First-principles data

formula & system & method & remark & result \\
\hline
aqueous Al(OH)F(H$_2$O)-NHAl(OH)$_2$(H$_2$O) + HF reaction (Al–N cleavage, AlN cluster model) & 1 M etchant, 3 more waters treated explicitly, bond from the metal to the incoming group forms first & LC-ωPBE-D3(BJ)/SMD//B3LYP-D4 & this method missed its lab check; the metal has fewer neighbors than in many solids, so may react far more easily than its film; the metal may hold too few waters; ωB97M-V's barriers on metals are below measured ones; forms with a further bridge, which can be much lower, were left out & Δ‡G at 25 °C (greatest increase from the reactants or any preceding local minimum) 61.1 kJ/mol; log10 of the pseudo-first-order Eyring rate constant per bond in s⁻¹ at 25 °C and 1 mol/L etchant 2.1 \\
H$_2$O$_2$-mediated In–O bond scission in the In$_2$O$_3$ model cluster InF$_2$(H$_2$O)-OIn(OH)$_2$(H$_2$O) in water without cleavage of the etchant's O–O bond & 1 M etchant, 3 more waters treated explicitly, bond from the metal to the incoming group forms first & ωB97M-V/C-PCM//B3LYP-D4 & this method missed its lab check; a structure keeps a stray imaginary mode; the metal has fewer neighbors than in many solids, so may react far more easily than its film; the metal may hold too few waters; ωB97M-V's barriers on metals are below measured ones; forms with a further bridge, which can be much lower, were left out & Δ‡G at 25 °C (greatest increase from the reactants or any preceding local minimum) 38.5 kJ/mol; log10 of the pseudo-first-order Eyring rate constant per bond in s⁻¹ at 25 °C and 1 mol/L etchant 6.1 \\
SiH(OH)$_2$-H + H$_2$O$_2$ reaction (Si–H oxidation, aqueous) & 3 extra explicit H2O, [etchant] = 1 M, multistep oxidation, not the lowest path found & ωB97M-V/C-PCM//B3LYP-D4 & this method missed its lab check; probably too high, as this functional overestimates saddles with a long O-O bond & Δ‡G at 25 °C (greatest increase from the reactants or any preceding local minimum) 126.8 kJ/mol \\
NH$_3$-promoted Si–C hydrolysis in water of Si(OH)$_2$F-CH$_3$ (a cluster model of low-k organosilicate glass) & 1 M etchant, 3 more waters treated explicitly, associative channel & LC-ωPBE-D3(BJ)/SMD//B3LYP-D4 & this method missed its lab check & Δ‡G at 25 °C (greatest increase from the reactants or any preceding local minimum) 157.3 kJ/mol; log10 of the pseudo-first-order Eyring rate constant per bond in s⁻¹ at 25 °C and 1 mol/L etchant -14.8 \\
the aqueous cleavage of the Si-H bond of Si-H on the dimer of a nine-atom cage cut from Si(100) and capped with H (a cluster model of silicon) by OH⁻ with N(CH3)4⁺ & 3 further explicit waters, etchant at 1 mol/L, its parts already together, an alternative to the lowest path found, associative path & LC-ωPBE-D3(BJ)/SMD//B3LYP-D4 & this method missed its lab check & Δ‡G at 25 °C (greatest increase from the reactants or any preceding local minimum) 70.3 kJ/mol \\
Si–F bond-breaking reaction in the aqueous acid hydrolysis of Si(OH)$_3$-F by H$_3$O⁺ & no explicit water beyond the model, etchant concentration 1 mol·L⁻¹, associative mechanism & PBE0-D3(BJ)/SMD//B3LYP-D4 & this method missed its lab check; with so few waters the barrier may be far off & Δ‡G at 25 °C (greatest increase from the reactants or any preceding local minimum) 137.1 kJ/mol; log10 of the pseudo-first-order Eyring rate constant per bond in s⁻¹ at 25 °C and 1 mol/L etchant -11.2 \\
the aqueous cleavage of the Si-Si bond of Si(OH)3-Si(GeH3)3 (a cluster model of SiGe) by HF & 3 further explicit waters, etchant at 1 mol/L, associative path & ωB97M-V/SMD//B3LYP-D4 & this method missed its lab check & Δ‡G at 25 °C (greatest increase from the reactants or any preceding local minimum) 58.7 kJ/mol; log10 of the pseudo-first-order Eyring rate constant per bond in s⁻¹ at 25 °C and 1 mol/L etchant 2.5; log10 of the bimolecular Eyring rate constant per bond (L mol⁻¹ s⁻¹, 25 °C, dilute limit) 2.5 \\
the aqueous cleavage of the Si-O bond of Si(CH3)2(OH)-OSi(OH)3 (a cluster model of a low-k organosilicate) by H3PO4 with H3O⁺ & 3 further explicit waters, etchant at 1 mol/L, its parts already together, associative path & ωB97M-V/SMD//B3LYP-D4 & this method missed its lab check & Δ‡G at 25 °C (greatest increase from the reactants or any preceding local minimum) 97.6 kJ/mol; log₁₀(k$_{TST}$/s⁻¹) per bond (25 °C, [preassociated etchant] = 1 M) -4.3 \\